Computed values

## Se55.1Sb25Te12.9Si7 glass
HSE06 results
remark: a learned potential made the glass; the network and its density may be an artifact of the potential
theoretical band gap excluding tail states: 1.948 eV

## amorphous Sb15S64.6Te20.4
HSE06 results
remark: a learned potential made the glass; the network and its density may be an artifact of the potential
theoretical band gap excluding tail states: 1.909 eV

## Se76As16Sb8 glass
HSE06 results
remark: a learned potential made the glass; the network and its density may be an artifact of the potential
theoretical band gap excluding tail states: 2.120 eV

## Se67Sb17Ge8Si8 glass
HSE06 results
remark: a learned potential made the glass
theoretical band gap excluding tail states: 2.296 eV